Computed values

PET-OMAD-S (machine-learned potential) run on Au4Cu2LiZn2 (C2/m) finished: transverse sound velocity vt of the polycrystalline aggregate = 1.562 km/s, θD from the mean sound velocity = 215.5 K
PET-MAD-S 1.6 (machine-learned potential) run on La6PdPt3Ge4 (C2) finished: transverse sound velocity vt of the polycrystalline aggregate = 1.623 km/s, θD from the mean sound velocity = 184.6 K
MACE-MPA-0 (machine-learned potential) run on Pt2CoNi3Cu6 (Cm) finished: transverse sound velocity vt of the polycrystalline aggregate = 2.316 km/s, θD from the mean sound velocity = 334.4 K
r2SCAN meta-GGA run on Ti3Ru3Ir2PtSn3 (Imm2) finished: transverse sound velocity vt of the polycrystalline aggregate = 2.808 km/s, θD from the mean sound velocity = 373.6 K
EAM (force field) run on PdPt4Ag3 (Amm2) finished: transverse sound velocity vt of the polycrystalline aggregate = 1.779 km/s, θD from the mean sound velocity = 240.7 K
PET-OMat-S (machine-learned potential) run on ordered LiAl0.5Ga0.5TeSe (P1) finished: transverse sound velocity vt of the polycrystalline aggregate = 1.950 km/s, θD from the mean sound velocity = 215.5 K
DFT (PBEsol) run on CrPd4 (I4/m) (remark: not the ground state) finished: transverse sound velocity vt of the polycrystalline aggregate = 2.385 km/s, θD from the mean sound velocity = 328.9 K
PET-OMat-S (machine-learned potential) run on Fe2Co4NiPd3 (P1) finished: transverse sound velocity vt of the polycrystalline aggregate = 2.543 km/s, θD from the mean sound velocity = 365.2 K
PET-OMAD-S (machine-learned potential) run on Ta5Nb2MoC8 (Pm) finished: transverse sound velocity vt of the polycrystalline aggregate = 3.365 km/s, θD from the mean sound velocity = 499.9 K
SevenNet-0 (machine-learned potential) run on Ba2In2AsP (Pmn21) finished: transverse sound velocity vt of the polycrystalline aggregate = 1.554 km/s, θD from the mean sound velocity = 162.3 K
SevenNet-l3i5 (machine-learned potential) run on Pd2Rh2Ni (Cm) finished: transverse sound velocity vt of the polycrystalline aggregate = 2.377 km/s, θD from the mean sound velocity = 329.3 K
r2SCAN meta-GGA run on Ca4Po3Te (Pm-3m) finished: transverse sound velocity vt of the polycrystalline aggregate = 2.076 km/s, θD from the mean sound velocity = 210.5 K
PET-OMat-S (machine-learned potential) run on ordered Rb2Al1.5In0.5Ga (Imm2) finished: transverse sound velocity vt of the polycrystalline aggregate = 1.921 km/s, θD from the mean sound velocity = 197.0 K
MACE-MPA-0 (machine-learned potential) run on Mg2ZnCdS3Se (Amm2) finished: transverse sound velocity vt of the polycrystalline aggregate = 2.378 km/s, θD from the mean sound velocity = 275.1 K
PET-MAD-S 1.6 (machine-learned potential) run on NbMo4WCN5 (Pm) finished: transverse sound velocity vt of the polycrystalline aggregate = 3.587 km/s, θD from the mean sound velocity = 547.4 K
MACE-MPA-0 (machine-learned potential) run on HfV2Mo3Si3 (Amm2) finished: transverse sound velocity vt of the polycrystalline aggregate = 3.400 km/s, θD from the mean sound velocity = 459.2 K
PET-MAD-S 1.6 (machine-learned potential) run on ordered Ba1.5Sr0.5SH2 (Cm) finished: transverse sound velocity vt of the polycrystalline aggregate = 2.680 km/s, θD from the mean sound velocity = 304.1 K
PET-OMat-S (machine-learned potential) run on V4Mn3Mo (Im-3m) finished: transverse sound velocity vt of the polycrystalline aggregate = 3.598 km/s, θD from the mean sound velocity = 514.6 K
MACE-MPA-0 (machine-learned potential) run on Ti4CuPt3Al8 (I4/mmm) finished: transverse sound velocity vt of the polycrystalline aggregate = 3.002 km/s, θD from the mean sound velocity = 404.0 K
SevenNet-0 (machine-learned potential) run on Sc8FeRu3Pd4 (I4/mmm) finished: transverse sound velocity vt of the polycrystalline aggregate = 1.560 km/s, θD from the mean sound velocity = 205.0 K
PET-OMat-S (machine-learned potential) run on Mo2Ni11PdZn2 (I4/mmm) finished: transverse sound velocity vt of the polycrystalline aggregate = 3.017 km/s, θD from the mean sound velocity = 439.8 K
PET-OMat-S (machine-learned potential) run on Fe3RuGa2 (P1) finished: transverse sound velocity vt of the polycrystalline aggregate = 2.341 km/s, θD from the mean sound velocity = 332.7 K
SevenNet-0 (machine-learned potential) run on ordered SrNa2Se0.5S1.5 (Cm) finished: transverse sound velocity vt of the polycrystalline aggregate = 2.528 km/s, θD from the mean sound velocity = 283.0 K
PET-OMat-S (machine-learned potential) run on Co4Ni2Al9 (R3) finished: transverse sound velocity vt of the polycrystalline aggregate = 3.979 km/s, θD from the mean sound velocity = 550.2 K
r2SCAN meta-GGA run on La2YBiTe2 (C2) finished: transverse sound velocity vt of the polycrystalline aggregate = 2.044 km/s, θD from the mean sound velocity = 210.5 K
DFT (PBEsol) run on ScPt2Ge (Cmcm) finished: transverse sound velocity vt of the polycrystalline aggregate = 2.185 km/s, θD from the mean sound velocity = 288.0 K
DFT (PBEsol) run on ordered Cd0.8Zn0.2Se0.2Te0.8 (Cm) finished: transverse sound velocity vt of the polycrystalline aggregate = 1.654 km/s, θD from the mean sound velocity = 175.0 K
r2SCAN meta-GGA run on Ta2V4RhNi (Pm) finished: transverse sound velocity vt of the polycrystalline aggregate = 3.098 km/s, θD from the mean sound velocity = 425.3 K
PET-OMat-S (machine-learned potential) run on Ta2NbTe4 (Pm) finished: transverse sound velocity vt of the polycrystalline aggregate = 1.928 km/s, θD from the mean sound velocity = 214.4 K
Stillinger-Weber (force field) run on Cd2Hg4Zn6Te3Se9 (Fmm2) finished: transverse sound velocity vt of the polycrystalline aggregate = 1.985 km/s, θD from the mean sound velocity = 221.2 K
DFT (PBEsol) run on LaYNi2O5 (Pm) finished: transverse sound velocity vt of the polycrystalline aggregate = 3.060 km/s, θD from the mean sound velocity = 445.5 K
DFT (PBEsol) run on Sr6S5Se (C2/m) finished: transverse sound velocity vt of the polycrystalline aggregate = 2.932 km/s, θD from the mean sound velocity = 322.0 K